Calculated properties

Within r2SCAN, Mg3TeO6 [R3, No. 146] (at T = 300 K) is found to have a heat-carrier mean free path (median) of 51 nm, a v_median of heat-carrying phonons of 4.1 km s⁻¹ and a median phonon scattering time for heat-carrying modes of 12 ps.

NiGaCr4Se8 [F-43m] (at 600 K) was studied in r2SCAN, where its heat-carrier mean free path (median) equals 42 nm, its v_median of heat-carrying phonons equals 2.4 km s⁻¹ and its median phonon scattering time for heat-carrying modes equals 15 ps.

GeVO4 [Cmmm] (at 600 K) was studied in r2SCAN+U, where its heat-carrier mean free path (median) equals 13 nm, its v_median of heat-carrying phonons equals 4.7 km s⁻¹ and its median phonon scattering time for heat-carrying modes equals 2.5 ps.

Within r2SCAN+U, NiPdF6 [R-3, No. 148] (at T = 300 K) is found to have a heat-carrier mean free path (median) of 37 nm, a v_median of heat-carrying phonons of 3.2 km s⁻¹ and a median phonon scattering time for heat-carrying modes of 11 ps.